First-principles data

Within RPA@r2SCAN, OF2 (Fm-3m) is found to have an E_form of 1.45 eV/atom. Within HSE06, rhombohedral Pb₂RuCaO₆ (R3, rhombohedral) (71% unlike-species pairs, R3 ordering) is found to have a total magnetic moment per atom of 0.20 μ_B/atom. Within SevenNet-l3i5 (machine-learned potential), tetragonal RhCr₂Ta₃ (P4/mmm, tetragonal) is found to have an E_form of -0.20 eV/atom. Within r²SCAN, Ni2Mo2Si3Ge (P4mm) (remark: doubtful: a label or description may not fit the structure that was computed) is found to have an average distance from the Ni site to its first coordination shell of 2.614 angstrom.